DFT results

ωB97M-V//r²SCAN+rVV10 run on amorphous Al2O3 with 7.2 OH per nm², etch step *Al + *OH + HCl(g) + H2O(g) → *Al-Cl + H2O(g) + H2O(g) (HCl turning OH into H2O, with H2O as the proton's relay), 1.11 nm² cell (remark: not checked against measurements; a barrierless path may exist; a higher saddle may lie on the way; one patch of a glass that a learned potential made; other bonds change too; the saddle covers only a later part of the step; the saddle may be that of another motion; the surface is metastable, as it has a lower form) finished: activation barrier (from the adsorbed state) = 0.11 eV
HSE06-D3(BJ)//r²SCAN+rVV10 run on a-SiO2 with a free-OH surface coverage of 1.4 groups/nm², etch step (*O)3SiF + HF(g) + NH3(g) → (*O)2SiF2 + *OH + NH3(g) (HF breaking the Si-O back bond, with NH3 as the proton's relay), Si center, neighbors before reaction F (1.58 Å), O (1.62 Å), O (1.64 Å) and O (1.66 Å), scission of the 1.66 Å bond, 1.45 nm² cell (remark: r2SCAN+rVV10 missed its lab check on barriers; a barrierless path may exist; a higher saddle may lie on the way; one patch of a glass that a learned potential made; one site of one small amorphous model; the saddle covers only a later part of the step; the surface is metastable, as it has a lower form) finished: activation barrier (from the start of the path) = -0.01 eV, transition-state energy (relative to the separated reactants) = -1.48 eV
r²SCAN+rVV10 run on clean Ge(111)-2×2 with adatoms, reaction SiHCl3(g) → SiCl3* + H* (dissociative adsorption; SiCl3 goes to the Ge rest atom and H to the Ge adatom) at an adatom and the nearest rest atom (bare Ge and bare Ge), 1.66 nm² cell (remark: this method missed its lab check on barriers) finished: activation barrier (from the adsorbed state) = 0.57 eV, transition-state energy (relative to the separated reactants) = 0.16 eV, reverse barrier = 0.48 eV, overall barrier (largest rise from any state to a later one) = 0.57 eV
RPBE//r²SCAN+rVV10 run on hydrogen-terminated silicon (110) with one Si-H bond per top-layer atom, etch step (*Si)(*SiH)2Si• + NF3(g) → (*Si)(*SiH)2SiF + NF2(g) (the dangling bond taking F from NF3), 1.25 nm² slab model (remark: r2SCAN+rVV10 missed its lab check on barriers; semilocal DFT tends to lower or remove radicals' barriers) finished: activation barrier (from the adsorbed state) = 0.11 eV, transition-state energy (relative to the separated reactants) = 0.18 eV, reverse barrier (from the adsorbed products) = 3.11 eV, overall barrier (largest rise from any state to a later one, desorption included) = 0.18 eV
HSE06-D3(BJ)//r²SCAN+rVV10 run on clean Ge(001)-2×1, reaction NH3(g) → NH2* + H* (dissociative adsorption; NH2 goes to the Ge atom and H to the Sn atom) at the two atoms of one dimer (bare Ge and bare Sn), 2.56 nm² cell (remark: r2SCAN+rVV10 missed its lab check on barriers) finished: activation barrier (from the adsorbed state) = 1.89 eV, transition-state energy (relative to the separated reactants) = 0.67 eV, reverse barrier = 1.20 eV
HSE06-D3(BJ)//r²SCAN+rVV10 run on β-Si3N4(0001) with respective NH2 and NH surface densities of 6.0 and 6.0 nm⁻², reaction Si-N-H* + AlMe3 → Si-N-AlMe2* + CH4 (next cycle's ligand exchange; following N-H* + SiCl4 → N-SiCl3* + HCl and then N-SiCl3* + NH3 → N-SiCl2(NH2)* + HCl and then N-SiCl2(NH2)* + NH3 → N-SiCl(NH2)2* + HCl and then N-SiCl(NH2)2* + NH3 → N-Si(NH2)3* + HCl; the grafted Si is bonded to one NH of the surface), lateral cell size 1.50 nm² (remark: r2SCAN+rVV10 missed its lab check on barriers) finished: activation barrier (from the adsorbed state) = 1.27 eV, transition-state energy (relative to the separated reactants) = -0.34 eV, reverse barrier (from the adsorbed products) = 1.85 eV
r²SCAN+rVV10 run on amorphous Ta2O5 with a surface OH concentration of 4.7 × 10¹⁴ cm⁻², etch step *Ta + *OH + HF(g) + H2O(g) → *Ta-F + H2O(g) + H2O(g) (HF turning OH into H2O, with H2O as the proton's relay), at a site with one Ta that starts bonded to O at 1.88, O at 1.89, O at 1.90, O at 1.91 and O at 2.05 Å, 1.27 nm² cell (remark: not checked against measurements; one patch of a glass that a learned potential made; the saddle may be that of another motion; the surface is metastable, as it has a lower form) finished: activation barrier (from the adsorbed state) = 0.31 eV, transition-state energy (relative to the separated reactants) = -1.28 eV, reverse barrier (from the adsorbed products) = 0.77 eV
rev-vdW-DF2//r²SCAN+rVV10 run on hydroxylated β-Ga2O3(010), with 5.8 terminal OH and 5.8 bridging OH per nm², reaction O-H* + SiCl4 → O-SiCl3* + HCl (first ligand exchange), 1.37 nm² cell (remark: r2SCAN+rVV10 missed its lab check on barriers; a higher saddle may lie on the way; other bonds change too) finished: activation barrier (from the adsorbed state) = 0.68 eV, overall barrier (largest rise from any state to a later one, desorption included) = 0.68 eV
rev-vdW-DF2//r²SCAN+rVV10 run on α-AlF3(01-12) at its fivefold site, ligand transfer F* + CCl4 → Cl* + CFCl3, which hands Cl to a top Al atom (originally bonded to 5 F), 1.92 nm² cell (remark: r2SCAN+rVV10 missed its lab check on barriers; the saddle may be that of another motion) finished: activation barrier (from the adsorbed state) = 0.63 eV, transition-state energy (relative to the separated reactants) = 0.12 eV, reverse barrier (from an intermediate) = 0.24 eV
r²SCAN+rVV10 run on Al2SiO5 (amorphous), reaction Al-O + NH3 → Al-NH2 + H-O of one molecule with one Al-O bond, at the bond giving the lowest saddle point located (remark: barely checked against measurements; a learned potential made the glass; probably about 0.2 eV too low, to judge by coupled cluster on molecules; the search is unsure in glasses with a metal; the attacked bond doesn't fully break; includes the molecule's move from another atom, where it may react more easily) finished: activation barrier (from the molecule's lowest state beside the bond) = 1.41 eV
RPBE//r²SCAN+rVV10 run on bare Cu(100), reaction H2O → OH* + H* (dissociative adsorption), 1.01 nm² cell (remark: r2SCAN+rVV10 missed its lab check on barriers) finished: activation barrier (from the adsorbed state) = 1.11 eV, transition-state energy (relative to the separated reactants) = 1.11 eV, reverse barrier = 0.88 eV
r²SCAN+rVV10 run on amorphous SiO2 with one OH group to six Si (modelled as Si36O75H6), reaction Si-O + CH3OH → Si-OCH3 + H-O of one molecule with one Si-O bond, mean over 3 typical bonds (remark: barely checked against measurements; the glass is a bond-switching model; probably about 0.2 eV too low, to judge by coupled cluster on molecules; at some sites a higher saddle may lie on the way) finished: activation barrier (from the molecule's lowest state beside the bond) = 1.89 eV
ωB97M-V//r²SCAN+rVV10 run on clean GaAs(110) surface under −1.5% in-plane strain, reaction PH3(g) → PH2* + H* (dissociative adsorption; PH2 goes to the Ga atom and H to the As atom) at two bonded surface atoms (bare Ga and bare As), lateral cell area of 1.31 nm² (remark: r2SCAN+rVV10 missed its lab check on barriers) finished: activation barrier (from the adsorbed state) = 1.74 eV, transition-state energy (relative to the separated reactants) = 0.97 eV, reverse barrier = 1.47 eV
RPBE//r²SCAN+rVV10 run on otherwise bare GaSb(110), reaction C2H5* + H* → C2H6(g) (recombinative desorption) at two bonded surface atoms (Ga-C2H5 and Sb-H), lateral cell area of 1.58 nm² (remark: r2SCAN+rVV10 missed its lab check on barriers) finished: activation barrier = 1.24 eV, reverse barrier (from the adsorbed products) = 1.99 eV
HSE06-D3(BJ)//r²SCAN+rVV10 run on clean GaN(10-10) surface under +1.5% in-plane strain, reaction NH3(g) → NH2* + H* (dissociative adsorption; NH2 goes to the Ga atom and H to the N atom) at two bonded surface atoms (bare Ga and bare N), lateral cell area of 1.35 nm² (remark: r2SCAN+rVV10 missed its lab check on barriers) finished: activation barrier (from the adsorbed state) = 0.80 eV, transition-state energy (relative to the separated reactants) = -0.79 eV, reverse barrier = 1.19 eV
RPBE//r²SCAN+rVV10 run on bare Pt(111), reaction Cl* + H* → HCl (ligand's removal by adsorbed hydrogen; following HCl → Cl* + H*), 1.07 nm² cell (remark: not checked against measurements; its electronic state is in doubt) finished: activation barrier (from the start of the path) = 0.43 eV, reverse barrier (from the adsorbed products) = 0.04 eV, overall barrier (largest rise from any state to a later one, desorption included) = 0.43 eV
HSE06-D3(BJ)//r²SCAN+rVV10 run on unmodified (001) face of monoclinic-phase WO3, ligand transfer O* + Hacac → O-H* + acac*, which hands acac to a top W atom (originally bonded to 5 O), A = 1.08 nm² per surface cell (remark: not checked against measurements; a higher saddle may lie on the way; a lower path may exist; its electronic state is in doubt; the saddle covers only part of the step; the saddle may be that of another motion) finished: activation barrier (from the adsorbed state) = 4.28 eV, transition-state energy (relative to the separated reactants) = 3.11 eV, overall barrier (largest rise from any state to a later one) = 4.28 eV
HSE06-D3(BJ)//r²SCAN+rVV10 run on Si0.5Ge0.5(100)-(2×1), with one F on each dimer atom, etch step (*Ge)GeF3 + *Ge-F → *Ge + *Ge + GeF4(g) (GeF4 leaving, with a neighbour's F; once the site has reacted with 2 F2), 1.22 nm² cell (remark: r2SCAN+rVV10 missed its lab check on barriers; a higher saddle may lie on the way; one random arrangement of the alloy; the saddle covers only a later part of the step) finished: activation barrier = 1.54 eV, overall barrier (largest rise from any state to a later one, desorption included) = 1.54 eV
HSE06-D3(BJ)//r²SCAN+rVV10 run on amorphous Si2N2O with 1.7 × 10¹⁴ NH2/cm², 3.4 × 10¹⁴ OH/cm² and 3.4 × 10¹⁴ NH/cm², etch step (*NH)(*O)Si(OH)2 + H2O(g) → (*NH)Si(OH)3 + *OH (H2O breaking the Si-O back bond; once the site has reacted with 1 H2O), Si site with initial Si-O bond lengths of 1.62, 1.63 and 1.66 Å and Si-N of 1.71 Å, cleavage of the 1.66 Å bond, 1.18 nm² surface cell (remark: r2SCAN+rVV10 missed its lab check on barriers; its edge-sharing tetrahedra may be unusually reactive; one patch of a glass that a learned potential made; one site of one small amorphous model; the surface is metastable, as it has a lower form) finished: activation barrier (from the adsorbed state) = 2.18 eV, transition-state energy (relative to the separated reactants) = 1.45 eV, reverse barrier = 1.19 eV, overall barrier (largest rise from any state to a later one) = 2.18 eV
r²SCAN+rVV10 run on CaMgSi2O6 (amorphous), reaction Ca-O + NH3 → Ca-NH2 + H-O of one molecule with one Ca-O bond, at the bond giving the lowest saddle point located (remark: barely checked against measurements; a learned potential made the glass; probably about 0.2 eV too low, to judge by coupled cluster on molecules; the search is unsure in glasses with a metal; the attacked bond doesn't fully break; includes the molecule's move from another atom, where it may react more easily) finished: activation barrier (from the molecule's lowest state beside the bond) = 1.09 eV
RPBE//r²SCAN+rVV10 run on H-covered AlN(000-1), reaction GaH(g) + H* → GaH2* (insertion in a surface bond) at a surface N atom, H on three top atoms in four, 1.00 nm² cell (remark: not checked against measurements) finished: activation barrier (from the adsorbed state) = 1.25 eV, transition-state energy (relative to the separated reactants) = 0.44 eV, reverse barrier = 1.36 eV
HSE06-D3(BJ)//r²SCAN+rVV10 run on bare monoclinic ZrO2(001), etch step *Zr + *OH + HCl(g) → *Zr-Cl + H2O(g) (HCl turning OH into H2O; once the site has reacted with 1 HCl), 1.07 nm² cell (remark: not checked against measurements; a lower path may exist; the reference surface relaxed to a lower form; the surface is metastable, as it has a lower form) finished: activation barrier (from an intermediate) = 0.47 eV, transition-state energy (relative to the separated reactants) = -0.30 eV, reverse barrier (from an intermediate) = 0.45 eV